Computed values

We ran rev-vdW-DF2 on the N(CH₃)₂ dissociation step Al(N(CH₃)₂)3* → Al(N(CH₃)₂)2* + N(CH₃)₂* on Al/Ni-terminated NiAl(110), Cl precoverage 6.1 nm⁻² (in-plane cell area 1.64 nm²) (remark: the layer rearranges into a higher form than its reference, and a lower one may exist; the search may have missed a lower arrangement of the layer) and found that its aluminum-nitrogen distance in the activated complex (bond being broken) is 3.12 angstrom, its magnitude of the imaginary frequency at the transition state in the rigid-slab approximation is 98 cm⁻¹, its net adsorbate charge at the transition state from Bader analysis is -0.17 e and its zero-point energy contribution to the forward activation barrier is -0.07 eV.